| crystal | space group | case | method | remark | result |
|---|---|---|---|---|---|
| perovskite-structured LaScO₃ | - | (001) film at -2% biaxial strain, space group P21/m | DFT-LDA | not checked against measurements | elastic strain energy relative to the stress-free state 48.9 meV per formula unit; mean in-plane stress (positive for tension) -6.5 GPa |
| a-HfO₂ slab with 6.7 surface OH per nm² | - | reaction O-H* + Hf(MeCp)2Me(OMe) → O-Hf(MeCp)2(OMe)* + CH4 (Hf(MeCp)2Me(OMe) = methoxo(methyl)bis(methylcyclopentadienyl)hafnium) at a full inhibitor layer of (dimethylamino)trimethylsilane (bound by SiMe3(NMe2) + H* → SiC3H9* + C2H7N; 2.5 per nm²), less one molecule per cell,, 1.19 nm² cell, gas at 10 Pa | transition-state theory on HSE06-D3(BJ)//r2SCAN+rVV10 | not checked against measurements; a spectator ligand has slipped on or left its metal; an unconfirmed saddle; one patch of a glass that a learned potential made; the separated products may be too high; with estimated vibrations | log10 of the net rate per site in s⁻¹ at 150 °C, ignoring competing reactions -7.8; log10 of the net rate per site in s⁻¹ at 250 °C, ignoring competing reactions -6.7; log10 of the net rate per site in s⁻¹ at 350 °C, ignoring competing reactions -6.3 |
| aqueous cleavage of the Si-Si bond of SiF-Si under the dimer of a nine-atom cage cut from Si(100) and capped with H (a cluster model of silicon) by F⁻ | - | 3 further explicit waters, etchant at 1 mol/L, associative path | ωB97M-V/C-PCM//B3LYP-D4 | this method missed its lab check; the change with temperature is unreliable; rough, as its top isn't a saddle | log10 of the pseudo-first-order Eyring rate constant per bond in s⁻¹ at 80 °C and 1 mol/L etchant 2.7 |
| gas-phase dissociative electron attachment e⁻ + EtNH2 → C2H5⁻ + NH2 | - | parent molecule: ethylamine | PBE0-D3(BJ)//ωB97X-D3(BJ) | not checked against measurements | 0 K thermochemical threshold energy 3.87 eV |
| amorphous In-Ga-Zn-O (In:Ga:Zn = 1:3:6) | - | H atom (neighbours Ga at 1.63 Å (which has 3 O), Zn at 1.74 Å (3 O); nearest O at 2.73 and 2.82 Å) at an O vacancy holding one H (charge +1; as H on metal; the missing O was bonded to 1 Ga and 2 Zn; nearest metals Ga at 1.8 Å, Zn at 1.9 Å, Zn at 2.3 Å, Zn at 2.6 Å and Ga at 3.3 Å) | LAK on r2SCAN geometries | such values missed their lab check, which had only other elements; a learned potential made the glass | NQCC C_Q for ²H 0.079 MHz; quadrupolar asymmetry parameter ηQ 0.37 |
| the reaction Ta(CO)2* → Ta(CO)* + CO* on Al-terminated Al3Ta(110) | - | - | harmonic transition-state theory on optB88-vdW//rev-vdW-DF2 | the same calculation in rev-vdW-DF2 missed its lab check on barriers | log10 k_fwd (s⁻¹) at 200 °C -2.4; log10 k_fwd (s⁻¹) at 300 °C 0.2; log10 k_fwd (s⁻¹) at 400 °C 2.1; base-10 logarithm of the per-site reverse rate constant in s⁻¹ at 300 °C and unit coverages 10.3 |
| rearranged model of F-containing a-Al₂O₃ with O replaced at an areal density of 3.6 nm⁻² by 2 F per O | - | reaction O(surface) + F2(g) → 2 F(surface) + 1/2 O2(g), 1.11 nm² cell | HSE06//r2SCAN+rVV10 | not checked against measurements; a rebuilt layer, which a real surface needn't reach; one patch of a glass that a learned potential made | ΔEr averaged over coverage from 0 to this value -4.60 eV |
| 4H-carborundum | - | F_C defect, 4H polytype, charge +3, on the C site with 4 Si at 1.88 to 1.90 Å, atom: C with 4 Si at 1.81 to 1.94 Å, 3.2 Å from the defect | r2SCAN meta-GGA | - | QTAIM atomic charge of C in the ground state -2.71 e; change in C Bader charge relative to the perfect crystal 0.02 e |
| the gas-phase dissociation CF3COF⁻ → CF3⁻ + FCO | - | parent molecule: trifluoroacetyl fluoride | ωB97M-V//ωB97X-D3(BJ) | not checked against measurements | fragmentation energy at 0 K 2.58 eV |
| gas-phase reaction WCl₅(NH₂)⁻ → WCl₄(NH₂) + Cl⁻ | - | - | ωB97M-V//ωB97X-D3(BJ) | not checked against measurements; far from the other functionals | fragmentation energy at 0 K 2.15 eV |
| polar orthorhombic (Pca21) Hf₀.₅Zr₀.₅O₂ with Sc on 12.5% of the cation sites and compensating vacancies on 3.12% of the O sites | - | (111) film at -2% biaxial strain, one quasi-random Hf14Zr14Sc4O62 cell | r2SCAN+rVV10 | the polar phase is strongly distorted | mean Sc charge state from Bader partitioning, positive for electron loss 2.12 e; mean Hf charge state from Bader partitioning, positive for electron loss 2.72 e; mean Zr charge state from Bader partitioning, positive for electron loss 2.68 e; mean O charge state from Bader partitioning, positive for electron loss -1.36 e |
| a 4-layer stack of WSe2 in AbA BcB CaC AcA stacking | - | sites lettered from the bottom, anions in capitals | optB86b-vdW | not checked against measurements | interplanar spacing across the van der Waals gap between layers 1 and 2 from the bottom 3.198 angstrom; interplanar spacing across the van der Waals gap between layers 2 and 3 from the bottom 3.198 angstrom; interplanar spacing across the van der Waals gap between layers 3 and 4 from the bottom 3.189 angstrom |
| monoclinic zirconium(IV) oxide | P2₁/c | Si_Zr defect, in its lowest form at each charge | DD-r2SCAN | the supercell may bias an open shell's anisotropy; not checked against measurements | lowest principal elastic dipole moment at charge -1 and EF = Ev (positive sign: defect expands the lattice) -0.4 eV; P2 (principal elastic dipole components ordered P1 ≤ P2 ≤ P3, positive = expansive), q = -1, EF = E_VBM 5.6 eV; highest principal component of the elastic dipole tensor, P_max (charge state -1, Fermi level at the valence band maximum, positive for expansion of the host) 8.9 eV |
| α-cristobalite SiO₂(101) with a surface NH₂ density of 4.9 nm⁻² | - | band of the antisymmetric C-H stretch of CH3 bonded to C (5 modes per cell) at the reacting site after the step N-H* + Hf(NEtMe)4 → N-Hf(NEtMe)3* + HNEtMe, 1.6 nm² cell | DFT (PBEsol) | not checked against measurements; one of several forms of this termination; the product may have lower forms; rough, from few k-points | IR intensity per cell summed over both in-plane directions 100 km/mol |
| Hf(NMe2)4 adsorbed on fluorinated bixbyite In2O3(111), with 3.4 bridging F per nm² | - | coverage 0.56 per nm², intact | r2SCAN+rVV10 | a bond of the surface opens | surface preparation energy (distortion to the adsorption geometry) 1.67 eV; ΔE_def of the adsorbate 2.68 eV; ΔE_int of the deformed adsorbate and slab -7.51 eV; E_ads,nl (nonlocal dispersion part of the adsorption energy) -1.19 eV |
| Mo-for-Ru substitution at the Σ5 (310)[001] symmetric tilt grain boundary in RuAl of CsCl type | - | substituting for Ru 1.2 Å from the boundary plane, one solute atom per 0.84 nm² | r2SCAN meta-GGA | not checked against measurements | energy change on moving the solute from a substitutional site in bulk RuAl to the segregation site 0.02 eV |